Crystal & Space group & Functional & Calculated energy gap [eV] \\
\hline
NbRu & R$\bar{3}$m & DFT-PBE & 0.00 \\